Q: What does r2SCAN give for Cd_Ba in tetragonal perovskite TiBaO3 (remark: the perfect host is probably unstable at 0 K)?
A: The net atomic charge of Cd from Bader analysis, defect charge state +2 is 1.38 e and the net atomic charge of Cd from Bader analysis, defect charge state 0 is 1.36 e.